rocksalt PbSe, +1% [110] uniaxial strain
functional: GFN1-xTB (tight binding)
energy relative to the unstrained cell: 0.529 meV/atom
uniaxial stress, positive in tension: 0.691 GPa

Ti$_5$NbC$_3$N$_3$ (Cm, No. 8), -0.8% [100] uniaxial strain
functional: PET-OMat-S (machine-learned potential)
energy relative to the unstrained cell: 0.768 meV/atom
uniaxial stress, positive in tension: -3.025 GPa